Calculated properties

Compound	System	Theory	Remark	Quadrupole coupling C_Q of ¹⁷O [MHz]
amorphous oxide of In and Zn in the atomic ratio 2:1	O atom (bonded to 2 In and 1 Zn at 1.98 to 2.25 Å), defect-free quenched configuration #7	r²SCAN with semicore states	such values missed their lab check; a learned potential made the glass	3.72